| Compound | System | Theory | Remark | High-frequency relative permittivity ε∞ perpendicular to c | High-frequency relative permittivity ε∞ along c |
|---|---|---|---|---|---|
| wurtzite AlN with Y on 16.7% of the cation sites | stress-free, one quasi-random Al40Y8N48 cell | HSE | the same calculation in r2SCAN+rVV10 missed its lab check | 4.56 | 4.70 |
| wurtzite AlN with B on 16.7% of the cation sites | (0001) film at 0% biaxial strain, one quasi-random Al40B8N48 cell | GGA-PBEsol | the same calculation in r2SCAN+rVV10 missed its lab check | 4.69 | 4.90 |
| wurtzite GaN alloyed with In at 33.3% of the cation sites | (0001) film, in-plane biaxial strain -2%, a single quasi-random Ga32In16N48 configuration | r²SCAN+rVV10 | this method missed its lab check | 5.97 | 6.34 |
| wurtzite ZnO with Ca on 8.33% of the cation sites | (0001) film at 0% biaxial strain, one quasi-random Zn44Ca4O48 cell | r²SCAN | the same calculation in r2SCAN+rVV10 missed its lab check | 4.16 | 4.22 |